{"compound": "Nb3TeI7", "space_group": "P3m1", "system": "holes", "method": "HSE06 + spin-orbit coupling", "maximum power factor per unit relaxation time (PF/τ) at 300 K [×10¹⁰ W/(m K² s)]": 6.2, "maximum power factor per unit relaxation time (PF/τ) at 600 K [×10¹⁰ W/(m K² s)]": 9.7, "maximum power factor per unit relaxation time (PF/τ) at 900 K [×10¹⁰ W/(m K² s)]": 11}
{"compound": "yttrium iridium germanide YIrGe2", "space_group": "No. 71", "system": "free carriers (electrons)", "method": "HSE06 + spin-orbit coupling", "maximum power factor per unit relaxation time (PF/τ) at 300 K [×10¹⁰ W/(m K² s)]": 0.73, "maximum power factor per unit relaxation time (PF/τ) at 600 K [×10¹⁰ W/(m K² s)]": 2.2, "maximum power factor per unit relaxation time (PF/τ) at 900 K [×10¹⁰ W/(m K² s)]": 2.7}
{"compound": "half-Heusler ScNiSb", "space_group": "F-43m", "system": "holes", "method": "r2SCAN + spin-orbit coupling", "remark": "The undoped crystal's own electrons and holes change the coefficient by 10 μV/K or more up to 10¹⁹ per cm³ at 600 K and up to 10²⁰ at 900 K, and the second set's often at heavier doping and lower temperature too. Those values hang on the gap, and on giving electrons and holes the same relaxation time. HSE06 gives these bands a gap of 0.35 eV", "maximum power factor divided by relaxation time at 300 K with a Seebeck coefficient magnitude of at least 100 μV/K [×10¹⁰ W/(m K² s)]": 11}
{"compound": "ZnIn2Te4 (zinc indium telluride)", "space_group": "No. 82", "system": "free carriers (electrons)", "method": "r2SCAN + spin-orbit coupling", "maximum power factor per unit relaxation time (PF/τ) at 300 K [×10¹⁰ W/(m K² s)]": 10, "maximum power factor per unit relaxation time (PF/τ) at 600 K [×10¹⁰ W/(m K² s)]": 35, "maximum power factor per unit relaxation time (PF/τ) at 900 K [×10¹⁰ W/(m K² s)]": 63}